orthorhombic La<sub>4</sub>SbSe<sub>3</sub> [Pmmm, orthorhombic] by vdW-DF2 => N(E) within ~0.4 eV of E<sub>F</sub> 0.646 states/eV per atom
monoclinic Sr<sub>2</sub>SnI<sub>6</sub> (strontium tin iodide) [C2/m, monoclinic] by r2SCAN+rVV10 => calculated E<sub>g</sub>^dir 2.816 eV
cadmium silicon phosphide chalcopyrite by DFT-HSE06 => mean atomic volume 21.2 Å3/atom
monoclinic Ag<sub>2</sub>AlTe<sub>3</sub> (silver aluminum telluride) [Cc, monoclinic], (010) surface, 6.6 Å thick film by DFT-r2SCAN => surface formation energy 0.37 J m-2
rhombohedral TaMo<sub>7</sub> intermetallic [R-3m, rhombohedral] by DFT-HSE06 => N(E) within ~0.2 eV of E<sub>F</sub> 0.383 states/eV per atom
tetragonal NaAgIn<sub>2</sub>Te<sub>4</sub> (sodium silver indium telluride) [I-4, tetragonal], neutral Na vacancy, supercell size: 32 atoms, reference: pure elements by DFT-HSE06 (remark: doubtful: it includes the strain energy of another functional's geometry) => energy of formation 2.83 eV
tetragonal MgSc<sub>7</sub>Rh<sub>2</sub>Ag<sub>6</sub> intermetallic [I4mm, tetragonal] by PET-MAD-S 1.6 (machine-learned potential) => compression modulus 87 GPa
cubic copper nitride (Cu<sub>3</sub>N) [Pm-3m, cubic], vanadium-on-Cu substitution, site fraction 1/24 by PET-OMat-S (machine-learned potential) => substitution energy E<sub>sub</sub> 0.45 eV
hexagonal WMo<sub>2</sub>CrN<sub>4</sub> (tungsten molybdenum chromium nitride) [P-6m2, hexagonal], (11-20) surface, 5.6 Å thick film by DFT-r2SCAN => mean NN distance 2.008 Å, slab thickness between the outermost nuclei 4.117 Å, shortest interatomic distance d<sub>min</sub> 1.923 Å
orthorhombic SrRh<sub>2</sub>Zn<sub>2</sub> intermetallic [Fmmm, orthorhombic], Cd-on-Zn substitution (5-fold site), site fraction 1/12 by DFT-r2SCAN => lattice constant a 6.014 Å, unit-cell edge length b 6.032 Å, c lattice constant 21.18 Å, average distance from the dopant site to its 5 nearest neighbors 2.705 Å, relative variation of the volume per atom 1.772 %
cubic Laves phase TiCo<sub>2</sub>, Pt-on-Co substitution, site fraction 1/16 by SOGGA => N(E) within ~0.4 eV of E<sub>F</sub> 1.393 states/eV per atom
trigonal InGa<sub>5</sub>P<sub>3</sub>As<sub>3</sub> [P3m1, trigonal], neutral Ga vacancy (site 5 of 5), supercell size: 36 atoms, reference: pure elements by PET-OMAD-S (machine-learned potential) => energy of formation 3.40 eV